Simulation summary

CoNiCu3(11-20) (No. 160), 5.0 Å film
functional: AM05
WF: 4.2 eV

NbCu2 (P6/mmm), (10-11) surface, 10.5 Å film
functional: r2SCAN+D3(BJ)-ATM
WF: 4.4 eV

BaIr2As2(100) (No. 139), 6.1 Å film
functional: optB88-vdW
WF: 3.5 eV

LaScPd2Ga2(10-10) (No. 164), 11.5 Å film
functional: PBEsol
WF: 4.4 eV

Fe3Ir8(100) (No. 12), 12.2 Å film
functional: HSE06
remark: doubtful
WF: 4.9 eV

PtAuBi2(11-20) (No. 166), 4.0 Å film
functional: r²SCAN
WF: 4.1 eV

Pd3In2Sb (Cmcm), (110) surface, 12.2 Å film
functional: LDA
WF: 4.6 eV

Mg3Ge2(100) (No. 96), 10.6 Å film
functional: HSE06
WF: 3.8 eV

Mo4C3(11-20) (No. 160), 6.0 Å film
functional: LDA
WF: 4.7 eV

Ti3RhZn2(110) (No. 99), 4.4 Å film
functional: HSE06
WF: 4.3 eV

LaFe2Si(11-20) (No. 166), 4.0 Å film
functional: PBEsol+SOC
WF: 3.7 eV

MoNi2Zn, (110) slab, about 7 Å thick, with W for the outermost Mo
functional: LDA
WF: 4.5 eV

Ca3Pt4Ga2 (C2/m), (001) surface, 16.9 Å film
functional: PBEsol
WF: 3.0 eV

CoGe(001) (No. 62), 9.1 Å film
functional: LDA
WF: 4.5 eV

TaWS3Se (Cm), sheet, 1 layer
functional: HSE06+D3(BJ)
remark: doubtful
WF: 6.0 eV

BaRh4Sn6(001) (No. 121), 9.6 Å film
functional: r²SCAN
WF: 4.3 eV

Pb4S3Se(100) (No. 59), 10.5 Å film
functional: WC
WF: 4.2 eV

YTaAl(100) (No. 129), 8.1 Å film
functional: HSE12
WF: 3.5 eV

V8Mo(100) (No. 139), 17.9 Å film
functional: r2SCAN+SOC
WF: 3.7 eV

PtAgBi2(10-10) (No. 164), 3.8 Å film
functional: r2SCAN+SOC
remark: doubtful
WF: 4.3 eV

Pt2B(010) (No. 58), 5.6 Å film
functional: vdW-DF3-opt1
WF: 5.3 eV

Pt2AuZn6(010) (No. 12), 7.6 Å film
functional: HSE12s
WF: 4.4 eV

Pt(311), 7.1 Å film
functional: r²SCAN
WF: 5.7 eV
experiment: Pt (fcc, Fm-3m): work function = 5.32 eV

Sc2Rh4ZnSn(10-10) (No. 166), 5.1 Å film
functional: r2SCAN+rVV10
WF: 4.0 eV